Simulation summary

Within r2SCAN meta-GGA, the titanium iron rhodium boride Ti₂FeRh₅B₂ (space group P4/mbm, tetragonal) is found to have a largest local moment of 3.35 μ_B, a magnetic polarization J of 0.35 T, an abs(P(E_F)) of 50 % and an energy gain of the FM state over the most stable alternative spin configuration of 13 meV per magnetic atom. Measurements on it find a saturation moment per atom of 0.23 μB (5 K, at 7 T).
Within r2SCAN+U, the lithium manganese iron oxide LiMnFe₂O₄ (space group P1̄, triclinic) is found to have a largest local moment of 4.16 μ_B, a magnetic polarization J of 0.60 T and an energy gain of the FM state over the most stable alternative spin configuration of -87 meV per magnetic atom.